According to r2SCAN ΔSCF on r2SCAN+rVV10 geometries, a P atom (bonded to 3 H, and to Al of the surface) of intact adsorbed PH3 on AlN(0001) with a 3:4 ratio of adsorbed F to top-layer Al (surface concentration Γ = 1.00 nm⁻²) (remark: not checked against measurements; the slab has an unscreened polarization field; a bond of the surface opens) has a P 2p3/2 XPS peak shift in binding energy, referenced to P with 3 bonded H neighbours in PH₃ vapour of 0.19 eV, an initial-state term of ΔEB(P 2p3/2) relative to P attached to 3 H in PH₃ gas of 1.83 eV and a final-state contribution to the P 2p3/2 core-level shift relative to P bonded to 3 H in gas-phase PH₃ of -1.64 eV.